compound & case & theory & remark & result \\
\hline
an O vacancy with added H near the interface of amorphous Al2O3 on amorphous In3GaZn2O8 & 1.3 Å into the amorphous In3GaZn2O8 from interface 1 & HSE06 hybrid DFT & one site in one model; a metastable level; the glass itself may hold the carrier; the passivant doesn't stay bonded at the defect; this method missed its lab check & Fermi level above the amorphous In3GaZn2O8 VBM at which charge states +2 and +1 have equal formation energy 1.91 eV \\
interstitial Ag near the interface of amorphous HfO2 on amorphous In3GaZn2O8 & 0.5 Å into the amorphous In3GaZn2O8 from interface 2, bonded to 4 O at charge +3, bonded to 3 O + 1 Zn at charge +1 & r2SCAN meta-GGA & one site in one model; the glass itself may hold the carrier; includes a wider rearrangement of the stack; the same calculation in HSE06 missed its lab check & Fermi level above the amorphous In3GaZn2O8 VBM at which charge states +3 and +2 have equal formation energy 0.08 eV; Fermi level above the amorphous In3GaZn2O8 VBM at which charge states +2 and +1 have equal formation energy 0.30 eV \\